am-InGaZnO4, 96 O atoms, non-defective cell, melt-quench realization 1 by r2SCAN (remark: not checked against measurements; a learned potential made the glass) → site-averaged O 1s binding energy shift ΔEB without final-state effects for the 8 atoms with a first coordination shell of 2 Ga and 1 Zn, relative to the overall O average 0.06 eV, site-averaged O 1s binding energy shift ΔEB without final-state effects for the 4 atoms with a first coordination shell of 1 Ga and 2 Zn, relative to the overall O average -0.31 eV, site-averaged O 1s binding energy shift ΔEB without final-state effects for the 9 atoms with a first coordination shell of 2 In and 1 Ga, relative to the overall O average -0.07 eV, average initial-state O 1s binding energy shift of the 14 atoms coordinated by 2 In, 1 Ga and 1 Zn relative to the overall O average 0.20 eV, site-averaged O 1s binding energy shift ΔEB without final-state effects for the 5 atoms with a first coordination shell of 2 In and 1 Zn, relative to the overall O average -0.51 eV, site-averaged O 1s binding energy shift ΔEB without final-state effects for the 4 atoms with a first coordination shell of 2 In and 2 Zn, relative to the overall O average -0.17 eV
amorphous HfO2 on amorphous InGa3Zn2O8, model's 3 O atoms bonded to two Zn and one Ga in the amorphous InGa3Zn2O8 in a stack by PBEsol on HSE06 geometries (remark: atoms' shifts narrowly missed their lab check; one small model of the interface) → average initial-state O 1s core-level shift relative to the mean binding energy inside the amorphous InGa3Zn2O8 -0.73 eV, minimum initial-state O 1s core-level shift relative to the mean line inside the amorphous InGa3Zn2O8 -1.02 eV, maximum initial-state O 1s core-level shift relative to the mean line inside the amorphous InGa3Zn2O8 -0.32 eV
a-InGaZnO (In:Ga:Zn = 3:1:2), 13 O atoms (those within 4 Å of the defect) at an O vacancy holding one H (charge -1; as H on metal; the missing O was bonded to 3 In and 1 Zn; nearest metals Zn at 1.7 Å, In at 2.1 Å, In at 2.4 Å, In at 2.5 Å and In at 3.5 Å) by r2SCAN (remark: not checked against measurements; a learned potential made the glass; it may ionize in a larger cell; metals trap two of the electrons, and in HSE06 such forms are almost never as stable as charge +1; without the cell's charged background, about 0.2 eV higher per unit of positive charge) → site-averaged initial-state O 1s CLBE shift relative to the same sites without the defect -0.10 eV
a-InGaZnO (In:Ga:Zn = 2:1:1), 10 non-hydroxyl O atoms (those within 4 Å of the defect) at interstitial H (charge +1; as a hydroxyl; nearest metals In at 2.5 Å, Ga at 2.7 Å, In at 2.7 Å, In at 2.8 Å and In at 3.1 Å) by r2SCAN (remark: not checked against measurements; a learned potential made the glass; without the cell's charged background, about 0.2 eV higher per unit of positive charge) → site-averaged initial-state O 1s CLBE shift relative to the same sites without the defect 0.11 eV
amorphous In-Zn oxide (In:Zn = 5:1), 10 non-hydroxyl O atoms (those within 4 Å of the defect) at interstitial H (charge -1; as a hydroxyl; nearest metals Zn at 2.1 Å, In at 2.5 Å, In at 2.5 Å, In at 2.6 Å and In at 3.2 Å) by r2SCAN (remark: not checked against measurements; a learned potential made the glass; it may ionize in a larger cell; metals trap two of the electrons, and in HSE06 such forms are almost never as stable as charge +1; without the cell's charged background, about 0.2 eV higher per unit of positive charge) → site-averaged initial-state O 1s CLBE shift relative to the same sites without the defect 0.00 eV